Simulation summary

Task: estimate the r2SCAN shifted to the HSE06 gap result for KYb(SO4)2 (P-1).
Answer: threshold energy for direct absorption of 1 per micrometer 4.07 eV, theoretical excess of the optical onset over the energy gap 0.03 eV, threshold energy for direct absorption of 10 per micrometer 4.29 eV, linear absorption coefficient (direct transitions, 589 nm) 0.00 per μm and ideal PCE at 0.5 μm absorber thickness (direct transitions only) 0.0 %

Task: estimate the r2SCAN+U result for CaFeO2Cl (C2/m).
Answer: average Bader volume of Ca 12.8 Å^3, average Bader volume of Fe 8.6 Å^3, average Bader volume of O 14.3 Å^3 and average Bader volume of Cl 31.3 Å^3

Q: What does r2SCAN meta-GGA give for Mo₃S₃I (R3̄)?
A: The NN Mo–S separation is 2.42 Å and the NN Mo–I separation is 2.80 Å.

Task: estimate the r2SCAN meta-GGA result for Ba₄Sr₂Ca₅ (Pbam).
Answer: 5p orbital population per Ba atom (occupied states) 6.0 and Ba 5p-band center vs. EF (occupied states) -14.60 eV

Q: What does r2SCAN meta-GGA give for HoRu₃B₂ (P6/mmm)?
A: The reflectance at a wavelength of 450 nm is 44 %, the reflectance at a wavelength of 550 nm is 44 %, the reflectance at a wavelength of 633 nm is 62 % and the reflectance at a wavelength of 650 nm is 64 %.

Q: What does r2SCAN+rVV10 give for Tl₃Sr₂PaTe₆ (C2/m)?
A: The NN Pa–Te separation is 3.01 Å, the NN Sr–Te separation is 3.29 Å and the NN Tl–Te separation is 3.39 Å.

Q: What does r2SCAN meta-GGA give for RbSr₄(BO₃)₃ (Ama2)?
A: The bulk modulus K is 84 GPa.

Task: estimate the r2SCAN meta-GGA result for Hf2ZrTaFe8 (P3m1).
Answer: plasma frequency ωp 2.90 eV, rms electron group velocity at EF 2.80 ×10⁵ m/s, product of electrical resistivity ρ and carrier mean free path λ 17.4 ×10⁻¹⁶ Ω m², smallest principal plasma frequency 2.87 eV, highest plasma frequency ωp in any direction 2.97 eV and best-axis ρλ 15.4 ×10⁻¹⁶ Ω m²